First-principles data

- Al(C2H5)Cp adsorbed on Al-terminated Al3Ti(110): RPBE//rev-vdW-DF2 (remark: the same calculation in rev-vdW-DF2 missed its lab check) formation energy E_f with respect to solid aluminum and gaseous CH4 and H2 7.90 eV
- gaseous AuF3, name: gold trifluoride: ωB97M-V without VV10//ωB97X-D3(BJ) permanent electric dipole moment 2.31 D